[optB88-vdW//rev-vdW-DF2] elementary step N2O(ad) → N2(ad) + O(ad) on acac-modified Rh(111) (ligand density 1.9 nm⁻²), 1.57 nm² cell, acac: acetylacetonate (remark: the same calculation in rev-vdW-DF2 missed its lab check on clean surfaces' barriers; the clean surface's cell may differ in width): energy of the transition state less that on the clean surface, both relative to the gas = -0.18 eV